| formula | space group | theory | result |
|---|---|---|---|
| hexagonal K6 Sb1 Te3 V1 | P6_3mc, hexagonal | r2SCAN | formation energy -0.96 eV atom⁻¹ |
| Cs2PdCl4 | I4/mmm | HSEsol | calculated electronic band gap 3.49 eV |